Simulation summary

Within r²SCAN, YHf2B6 (P6/mmm) is found to have an electronic density of states near the Fermi level (within about 0.2 eV) of 0.155 states/eV per atom. Ta5Fe (P4/mmm) ((100) plane strained biaxially by +2.4%, remaining dimensions unchanged) was studied in mBEEF, where its electronic density of states near the Fermi level (within about 0.2 eV) equals 0.956 states/eV per atom, its spin polarization P close to the Fermi level equals 6.48 % and its highest spin magnetic moment among all atomic sites equals 1.789 μ_B. Within GGA-PBEsol, RhPtNiAl3 (P4mm) is found to have a theoretical Eg of 0.00 eV. Na2HgBr2Cl2 (Cmmm) was studied in r²SCAN (remark: doubtful), where its reciprocal of the direction-averaged inverse hole effective mass equals 1.074 m₀. Within SOGGA, SrMgZn2Ge2 (P-3m1) (under biaxial strain of -1.6% in the (0001) plane) is found to have a V/N of 19.6 Å³ per atom. Within HSEsol, MgZn3S2Se2 (P3m1) (on the lattice of CdZn3S2Se2) is found to have a theoretical Eg of 2.49 eV. YAlN2 (P2/m) was studied in PET-MAD-S 1.6 (machine-learned potential), where its enthalpy of formation equals -1.45 eV per atom. Within G0W0+BSE, Li2SrTe2 (P-3m1) is found to have a binding energy E_bind of the lowest momentum-direct exciton of 0.448 eV, an excitation energy of the lowest-lying bright excitonic state of 4.144 eV and a 589 nm refractive index with excitonic contributions included of 2.432. Within GGA-PBEsol, MgYCu2 (Fm-3m) is found to have a V/N of 17.6 Å³ per atom. Hf2S2SeTe (P3m1) was studied in r2SCAN+rVV10, where its lowest q = 0 optical phonon frequency ν_opt (minus sign if imaginary) equals 20.77 cm⁻¹. Mg3Zn2O5 (R-3m) (under biaxial strain of +0.8% in the (0001) plane) was studied in HSE, where its theoretical Eg^dir equals 4.639 eV. IrCuAl6 (P4/mmm) was studied in PET-MAD-S 1.6 (machine-learned potential), where its Voigt–Reuss–Hill shear modulus equals 58.26 GPa, its modulus of elasticity (Hill average) equals 151.6 GPa, its elastic constant C11 equals 207.5 GPa, its elastic constant C12 equals 94.00 GPa, its elastic constant C13 equals 85.46 GPa and its elastic constant C33 equals 196.1 GPa.